Simulation summary

When the (11-20) face of Sc4IrCu2In (No. 166) (4.6 Å slab) is calculated with r²SCAN, the D(E) averaged from about 0.2 eV below to about 0.2 eV above E_F is 0.885 states/eV per atom.
We ran PBEsol on Au3Ag2In2 (No. 2) (remark: doubtful: it relaxed to a cell whose proportions differ from the given one's by over 8%) and found that its D(E) averaged from about 0.2 eV below to about 0.2 eV above E_F is 0.317 states/eV per atom, its arithmetic mean of the Voigt and Reuss shear moduli is 18.01 GPa, its E_Hill is 51.38 GPa, its ν_H is 0.426, its speed of sound (longitudinal, polycrystalline) is 3.207 km/s and its shear sound speed (polycrystalline) is 1.151 km/s.